Computed values

Sc2NiAl4Si2, (001) film, about 9 Å thick (on the ordered crystal's own axes) | r2SCAN meta-GGA | theoretical band gap: 0.0 eV
Cs2MnCl6 (#225), (110) surface plane, 14.3-Å-thick slab | r2SCAN meta-GGA | ionization energy: 7.1 eV
BaIrP (Cmce), (001) surface, 15.4 Å film | GGA-PBEsol | average DOS within approximately ±0.2 eV of the Fermi level: 0.827 states/eV per atom
ordered In0.5Al0.5S (#5), (100) surface plane, 15.0-Å-thick slab | HSEsol | theoretical band gap: 1.7 eV
PdAuAgCu (#99), (110) surface plane, 6.1-Å-thick slab | r2SCAN meta-GGA (remark: doubtful) | electron work function: 4.8 eV
Na3WO4Cl (P4/nmm), P substituting for O, 1 in 16 | HSE06 hybrid DFT | substitution energy: 5.7 eV
NaH3O2 (#61), neutral O-site vacancy (3-fold site), 48-atom simulation cell | LC-ωPBE | theoretical maximum gap around the Fermi energy: 11.50 eV | theoretical E_LUMO − E_HOMO: 11.50 eV
rock-salt SnSe (Fm-3m) | mBJ | theoretical E_LUMO − E_HOMO: 0.094 eV
NpH3 (#164), La-on-Np substitution, substituted fraction x = 1/12 | PET-OMat-S (machine-learned potential) | substitution energy: -1.1 eV
GaAl3Sb4 (I-42m), Bi substituting for Sb, 1 in 20 | MS1 (remark: doubtful: it includes the strain energy of another functional's geometry) | substitution energy: 0.5 eV
Sr6Rh2Ag (#162) | HSE06 hybrid DFT | average DOS within approximately ±0.4 eV of the Fermi level: 0.480 states/eV per atom
AgSb3Te4 (I4/mmm) | MACE-MPA-0 (machine-learned potential) | bulk elastic modulus: 42 GPa
CsBeCl3 (#12), (110) surface plane, 14.0-Å-thick slab | GGA-PBEsol | surface formation energy: 0.1 J/m²
Ca5Bi3 (#193), neutral Ca-site vacancy (3-fold site), 32-atom simulation cell | DFT-LDA | average DOS within approximately ±0.4 eV of the Fermi level: 0.254 states/eV per atom
La2AgCu3As4 (#21), Ge-on-As substitution (site 2 of 3), substituted fraction x = 1/12 | r2SCAN+SOC (remark: doubtful: it includes the strain energy of another functional's geometry) | substitution energy: 0.4 eV
Ni6GeTe2 (I4mm), (100) surface, 7.4 Å film | HSEsol | average DOS within approximately ±0.2 eV of the Fermi level: 0.489 states/eV per atom
Mg3WO6 (#148) | TPSS (remark: doubtful: it includes the strain energy of another functional's geometry) | E_form: -2.5 eV atom⁻¹
Cs2TlAs (#38), (010) surface plane, 11.2-Å-thick slab | GGA-PBEsol | theoretical band gap: 0.2 eV
Sr3In7Ga4 (P-1) | HSE06 hybrid DFT | average DOS within approximately ±0.4 eV of the Fermi level: 0.300 states/eV per atom
Ti6RuFe, film with its surfaces parallel to the (100) planes, approximately 11 Å in thickness, {110}-oriented with respect to the parent tetragonal axes | r2SCAN meta-GGA | average DOS within approximately ±0.2 eV of the Fermi level: 1.058 states/eV per atom
Ba3CaNi (#166) | GGA-PBEsol | average DOS within approximately ±0.4 eV of the Fermi level: 0.887 states/eV per atom
Pd3In2Sb (#63), (100) surface plane, 12.2-Å-thick slab | r2SCAN meta-GGA | average nearest-neighbor distance ⟨d_NN⟩: 2.686 Å | slab thickness d between the centres of the outermost atoms: 10.12 Å | shortest interatomic contact: 2.637 Å
ordered Sn0.5Ge0.25Si0.25 (#6), (010) surface plane, hydrogen-terminated film, 6.4 Å thick | DFT-LDA | theoretical band gap: 1.7 eV
LiAgHgSnS3Te (#1) | SG4 | E_form: -0.4 eV atom⁻¹